We ran PET-OMAD-S (machine-learned potential) on Sc4In3N7 (R-3m) (R-3m order with 43% unlike pairs) (remark: without LO-TO splitting) and found that its highest optical phonon frequency at Γ is 616 cm^-1. We ran r²SCAN0 on ordered Ge$_{0.5}$Si$_{0.5}$O$_{2}$ (Cmmm) (ε_[010] = +3%, uniaxial) and found that its calculated band-gap energy is 6.11 eV.